First-principles data

1. hydrogen-terminated Si(110) surface, reaction GeH4(g) + H* → GeH3* + H2(g) (exchange with a surface group; the molecule's Ge atom gives one of its own H atoms to the leaving group, and takes the surface's) at a surface Si atom, 1.25 nm² cell: HSE06-D3(BJ)//r²SCAN+rVV10 (remark: not checked against measurements) barrier height referenced to the adsorbed state 2.15 eV, transition-state energy relative to the separated reactants 1.93 eV, energy barrier of the reverse surface reaction, from adsorbed products 2.31 eV, maximum uphill energy along the full pathway through desorption, from any state to any later one 2.15 eV